Computed values

compound	symmetry	system	theory	result
Mn4Se3Te	-	sheet, +1.5% uniaxial strain along a shortest lattice vector, other dimensions held	WC	net magnetic moment μ 0.69 μB per atom
ThPd4Al8	I4/mmm	-	r2SCAN	elastic stiffness c33 246.3 GPa; elastic stiffness c44 66.52 GPa; Poisson's ratio (Voigt–Reuss–Hill average) 0.262; longitudinal wave speed c<sub>L</sub> in a polycrystal 5.917 km s⁻¹; v<sub>t</sub> (polycrystal) 3.360 km s⁻¹; Debye temperature Θ<sub>D</sub> from the average sound velocity 437.8 K